Calculations on the vacancy–boron complex (v_Ga–B_Ga) in GaAs (gallium arsenide) (charge -2, spin 1/2, about Cs symmetry, nucleus: As with 1 B at 2.13 Å and 2 Ga at 2.50 Å, with the most spin) with HSE (remark: the isotropic part lacks core polarization; in a test radical the isotropic part was over 25% off the all-electron value) yield an arsenic-75 hyperfine tensor eigenvalue with the smallest absolute value of 101 MHz, a ⁷⁵As A-tensor principal value (second largest in magnitude) of 105 MHz and a principal HFCC A(⁷⁵As), greatest in magnitude of 675 MHz.